Calculated properties

compound  space group  theory  result  lab value
RhIr2Pt2  I4/mmm, no. 139  DFT-r2SCAN  volumetric mass density 20.01 g/cm3; formation energy ΔEcp relative to the most competing phases 37 meV per atom; cohesive energy 6.19 eV/atom; D(EF) 1.14 per eV per atom  -
CsAu3S2  P-3m1, no. 164  r²SCAN+rVV10  volumetric mass density 7.79 g/cm3; formation energy ΔEcp relative to the most competing phases -33 meV per atom; cohesive energy 3.55 eV/atom  -
CaAs2O6  P-31m, no. 162  r²SCAN+rVV10  volumetric mass density 4.64 g/cm3; formation energy ΔEcp relative to the most competing phases -84 meV per atom; cohesive energy 4.82 eV/atom  -
Ba12Ni7  R-3m  DFT-r2SCAN  volumetric mass density 4.16 g/cm3; cohesive energy 2.84 eV/atom; D(EF) 0.86 per eV per atom  -
rutile GeO2  P42/mnm, no. 136  DFT-r2SCAN  volumetric mass density 6.22 g/cm3; formation energy ΔEcp relative to the most competing phases -472 meV per atom; cohesive energy 5.00 eV/atom  density = 6.3 g/cm³ (tetragonal), cohesive energy = 340.9 kcal/mol, or 4.928 eV per atom (rutile)
Li3Ba4RhP2  R3m, no. 160  DFT-r2SCAN  volumetric mass density 4.08 g/cm3; formation energy ΔEcp relative to the most competing phases 47 meV per atom; cohesive energy 3.20 eV/atom; D(EF) 0.20 per eV per atom  -
TlCu5Se3  P1, no. 1  DFT-r2SCAN  volumetric mass density 7.51 g/cm3; cohesive energy 3.40 eV/atom  -
PaAu2Sn  Fm-3m  DFT-r2SCAN  volumetric mass density 14.19 g/cm3; cohesive energy 4.54 eV/atom  -
CmAl4  Imma  DFT-r2SCAN  volumetric mass density 6.19 g/cm3; formation energy ΔEcp relative to the most competing phases 1 meV per atom; cohesive energy 3.96 eV/atom; D(EF) 0.21 per eV per atom  -
CsCu2NbTe4  Ama2, no. 40  r²SCAN+rVV10  volumetric mass density 5.60 g/cm3; formation energy ΔEcp relative to the most competing phases -10 meV per atom; cohesive energy 3.82 eV/atom  -
Li2WO4  Fd-3m, no. 227  DFT-PBE  volumetric mass density 5.56 g/cm3; formation energy ΔEcp relative to the most competing phases 10 meV per atom; cohesive energy 5.69 eV/atom  -
Pr3Lu2Pt3  P63/mcm  DFT-r2SCAN  volumetric mass density 11.22 g/cm3; formation energy ΔEcp relative to the most competing phases 45 meV per atom; D(EF) 1.04 per eV per atom  -